At the r2SCAN level, MoMnAl2Ge2 in C2 shows a ΔH$_f$ of -0.17 eV atom⁻¹. According to r2SCAN, Fe$_5$Be$_2$Si in I4/mcm, No. 140 has a density of 6.40 g cm⁻³, an E$_{coh}$ of 4.62 eV atom⁻¹ and a DOS at the Fermi level of 0.305 per eV per atom. At the r2SCAN level, Sr₄NiRuO₈ in Cmmm shows a density of 5.66 g cm⁻³, a formation energy ΔE$_{cp}$ relative to the most competing phases of 0 meV per atom, an E$_{coh}$ of 5.27 eV atom⁻¹ and a DOS at the Fermi level of 0.04 per eV per atom. According to r2SCAN+rVV10, BaIn2Te2Se2 in Cccm has a shear modulus of 16 GPa and an E of 40 GPa. At the r2SCAN level, Ca3Fe3As5P in P-1 shows a magnetization M of 0.00 μB/atom. According to r2SCAN+U, Co$_2$O(PO$_4$) in P4$_1$22, No. 91 has a largest atomic magnetic moment of 2.94 μB, a magnetization of 0.00 T and a magnetic energy difference ΔE = E$_{other}$ − E$_{FM}$ (lowest-energy other order) of -81 meV per magnetic atom. At the r2SCAN+rVV10 level, Mg$_2$O(CN$_2$) in P6$_3$/mmc, No. 194 shows a density of 2.89 g cm⁻³, a formation energy ΔE$_{cp}$ relative to the most competing phases of 37 meV per atom and an E$_{coh}$ of 5.46 eV atom⁻¹. According to r2SCAN, Zr3CoZn in P4/mmm has a largest atomic magnetic moment of 1.57 μB and an absolute value of the spin polarization at E$_F$ of 12 %. According to HSE06, ordered Sn$_{0.5}$Ge$_{0.5}$Te in Pm, No. 6 has a calculated band-gap energy of 0.25 eV. According to r2SCAN, TiTaMn$_6$ in P4/mmm, No. 123 (spin-paired calculation) has an average volume per atom of 12.0 A^3/atom. At the r2SCAN level, anti-bixbyite Mg$_3$As$_2$ shows a high-frequency dielectric constant ε$_∞$ (r2SCAN) of 7.07. At the r2SCAN+rVV10 level, CuSc2TeO6 in Pnma shows a density of 4.94 g cm⁻³, a formation energy ΔE$_{cp}$ relative to the most competing phases of 61 meV per atom and an E$_{coh}$ of 5.64 eV atom⁻¹. According to r2SCAN+rVV10, SrSn$_2$ in R$\bar{3}$m, No. 166 has a shear modulus of 25 GPa and an E of 62 GPa. According to r2SCAN+rVV10, CoCu$_2$GeAs$_3$ in P$\bar{1}$, No. 2 has a ΔH$_f$ of -0.07 eV atom⁻¹. At the r2SCAN+rVV10 level, FeIn$_2$Se$_3$S in P$\bar{1}$, No. 2 shows a density of 5.43 g cm⁻³, a formation energy ΔE$_{cp}$ relative to the most competing phases of 16 meV per atom, an E$_{coh}$ of 3.67 eV atom⁻¹ and a DOS at the Fermi level of 0.04 per eV per atom. According to r2SCAN, Y$_3$AlN$_4$ in Cmc2$_1$, No. 36 has a density of 5.24 g cm⁻³, a formation energy ΔE$_{cp}$ relative to the most competing phases of 116 meV per atom and an E$_{coh}$ of 6.15 eV atom⁻¹.